With r2SCAN+D4, we obtain for CaAl2Te4 (calcium aluminum telluride) (space group P4/nbm, No. 125) ((001) in-plane biaxial strain of -0.5%) an ε_∞ (isotropic average) of 7.018 and an orientationally averaged refractive index in the long-wavelength limit of 2.649.